DFT results

Q: What does GGA-PBEsol give for the (100) facet of Co1 Cu2 (I4/mmm, #139) (thickness t = 6.1 Å)?
A: The net magnetic moment is 0.5 μB/atom.

Q: What does GGA-PBEsol give for substitutional Cl on the Br site in Br1 Cu2 Se1 (R3m, #160) (x_Cl = 25%)?
A: The density of states within about 0.4 eV of the Fermi level is 0.516 states/eV per atom.